First-principles data

monoclinic SrGdAgS<sub>3</sub> (C2/m)
functional: r2SCAN shifted to the HSE06 gap
index of refraction at 6° to the a-axis for a wavelength of 589 nm: 2.58
RI at 589 nm (close to the ab-plane normal): 2.62
n (E ∥ b, λ = 589 nm): 2.64

orthorhombic In<sub>2</sub>HfTeO<sub>8</sub> (Cmmm)
functional: r2SCAN + spin-orbit coupling
r²SCAN bandgap including SOC: 1.97 eV

orthorhombic NbSn<sub>3</sub> (Imm2)
functional: r²SCAN
n(Nb 4d) per atom summed over filled states: 4.4
barycentre of the filled part of the Nb 4d band referenced to the Fermi energy: -1.99 eV
n(Sn 5s) per atom summed over filled states: 1.4
barycentre of the filled part of the Sn 5s band referenced to the Fermi energy: -7.24 eV
n(Sn 5p) per atom summed over filled states: 2.5
barycentre of the filled part of the Sn 5p band referenced to the Fermi energy: -3.35 eV

PbFePuO5 (C2/c), 57Fe Mössbauer spectrum
functional: r²SCAN
chemical isomer shift of Fe relative to metallic α-iron: 0.30 mm/s
quadrupolar splitting for Fe: 0.43 mm/s
principal component of the electric field gradient at the iron site: 2.53 ×10²¹ V/m²
(V<sub>xx</sub> − V<sub>yy</sub>)/V<sub>zz</sub> at the Fe site: 0.26
spin magnetic moment in the Fe atomic sphere: 3.63 μB

La4Pt7 (C222)
functional: r²SCAN
mean Bader charge on lanthanum atoms: 1.64 e
mean Bader charge on platinum atoms: -0.94 e

alpha-OsP4 (P21/c)
functional: r²SCAN
electron mass parallel to the b-axis: 0.43 m₀
electron effective mass along a direction 12° from [100]: 0.50 m₀
m<sub>e</sub>* (12° from c*): 0.99 m₀

monoclinic InGa<sub>2</sub>Te<sub>3</sub> (C2/m)
functional: HSE06
theoretical E<sub>g</sub>^dir: 1.63 eV
theoretical SOC-corrected band gap: 1.54 eV
theoretical direct gap E<sub>g</sub>,dir with spin-orbit coupling included: 1.55 eV

orthorhombic C<sub>17</sub>H<sub>12</sub>Mn<sub>2</sub>O<sub>5</sub> (Pmn2<sub>1</sub>)
functional: r2SCAN+rVV10
shortest H–C distance: 1.08 Å
shortest C–O distance: 1.16 Å
distance between nearest carbon atoms: 1.40 Å
shortest Mn–C distance: 1.76 Å

triclinic C<sub>7</sub>H<sub>6</sub>BFO<sub>2</sub> (P-1)
functional: r2SCAN+rVV10
compression modulus: 12 GPa

monoclinic Hf<sub>2</sub>CuGe<sub>2</sub> (C2/m)
functional: r²SCAN
shortest Cu–Ge distance: 2.36 Å
shortest Hf–Ge distance: 2.74 Å

Rb6OSe2 (P-3m1)
functional: r2SCAN+rVV10
shortest Rb–O distance: 2.68 Å
shortest Rb–Se distance: 3.50 Å

CsRb2CrO4 (I-42m)
functional: r2SCAN+U
spontaneous magnetization: 0.068 T

monoclinic FePdAs (P2<sub>1</sub>/m)
functional: r²SCAN
E<sub>form</sub>: -0.19 eV/atom

olivine-type NaHoGeO<sub>4</sub>
functional: r2SCAN shifted to the HSE06 gap
real part of the refractive index for E ∥ a at 589 nm: 1.76
n (E ∥ b, λ = 589 nm): 1.73
real part of the refractive index for E ∥ c at 589 nm: 1.74

tetragonal BaSrAl (I4mm)
functional: r²SCAN
reflection dip wavelength λ<sub>dip</sub>: 440 nm
reflectance at the dip minimum: 39 %

tetragonal Rb<sub>3</sub>Pb<sub>2</sub>I<sub>2</sub>Br<sub>5</sub> (I4/mmm)
functional: HSE06
theoretical electronic band gap: 2.51 eV

MgPd8Ga2 (C2/m)
functional: r²SCAN
reflectance (λ = 450 nm): 55 %
reflectance (λ = 550 nm): 58 %
reflectance (λ = 633 nm): 61 %
reflectance (λ = 650 nm): 62 %

monoclinic Ag<sub>2</sub>Au (C2/m)
functional: r²SCAN
imaginary dielectric function ε<sub>2</sub> (interband only) at 0.5 eV: 54
imaginary dielectric function ε<sub>2</sub> (interband only) at 0.75 eV: 37
imaginary dielectric function ε<sub>2</sub> (interband only) at 1 eV: 14
imaginary dielectric function ε<sub>2</sub> (interband only) at 1.25 eV: 6.4
imaginary dielectric function ε<sub>2</sub> (interband only) at 1.5 eV: 4.3
imaginary dielectric function ε<sub>2</sub> (interband only) at 2 eV: 2.8

orthorhombic SrGdAuSe<sub>3</sub> (Cmcm)
functional: r2SCAN+rVV10
n(Gd 5d) per atom summed over filled states: 1.9
n(Gd 4f) per atom summed over filled states: 7.1
gadolinium 4f band centre (filled states only, valence band top at zero): -5.09 eV
n(Au 5d) per atom summed over filled states: 9.6
gold 5d band centre (filled states only, valence band top at zero): -3.99 eV
n(Se 4p) per atom summed over filled states: 4.9

rhombohedral NaCa<sub>3</sub>IrO<sub>6</sub> (R-3c)
functional: HSE06
maximum magnitude of the atomic-sphere moment μ(Ir): 0.89 μB
maximum magnitude of the atomic-sphere moment μ(O): 0.17 μB

hexagonal close-packed lutetium
functional: r²SCAN
reflectance (λ = 450 nm): 54 %
reflectance (λ = 550 nm): 51 %
reflectance (λ = 633 nm): 48 %
reflectance (λ = 650 nm): 48 %

rhombohedral YInTeSe (R3m)
functional: r2SCAN+rVV10 shifted to the HSE06 gap
theoretical absorption onset relative to the band gap: 1.60 eV
absorption threshold for vertical transitions at α = 10 μm⁻¹: 2.48 eV
direct absorption coefficient at 589 nm: 0.056 per μm
ideal solar cell efficiency for a 0.5 μm thick absorber with direct absorption only: 4.0 %

rhombohedral manganese(III) oxide (R-3)
functional: r2SCAN+U
n(Mn 3d) per atom summed over filled states: 4.9
manganese 3d band centre (filled states only, valence band top at zero): -4.26 eV
n(O 2p) per atom summed over filled states: 5.1
oxygen 2p band centre (filled states only, valence band top at zero): -4.12 eV

cubic ScHfNiRh (F-43m)
functional: r²SCAN
n(Sc 3d) per atom summed over filled states: 1.8
barycentre of the filled part of the Sc 3d band referenced to the Fermi energy: -2.68 eV
n(Hf 5d) per atom summed over filled states: 3.0
barycentre of the filled part of the Hf 5d band referenced to the Fermi energy: -2.87 eV
n(Ni 3d) per atom summed over filled states: 8.9
barycentre of the filled part of the Ni 3d band referenced to the Fermi energy: -2.15 eV